Simulation summary

the Boltzmann equation for a metal (on r²SCAN's electron-phonon coupling, with PBEsol's spin-orbit correction) predicts that Ag1 Ca2 Pt1 (space group Fm-3m) (spin-orbit: if heavy) has an intrinsic (phonon-limited) resistivity ρe-ph at T = 300 K (r²SCAN plus SOC correction, if any) of 17.15 μΩ-cm, a phonon-limited resistivity at 300 K along the most conductive direction (r2SCAN, with any spin-orbit correction) of 17.15 μΩ-cm, a resistivity anisotropy ρ_max/ρ_min (r2SCAN, with any spin-orbit correction) of 1.00, a conduction-electron mean free path at 300 K calculated with r2SCAN plus any correction for spin-orbit interaction of 8.9 nm, a Drude transport lifetime τtr at T = 300 K of 10.9 fs and a r2SCAN resistivity of a square wire of width 8 nm at 300 K, including any spin-orbit correction of 29.8 μΩ-cm.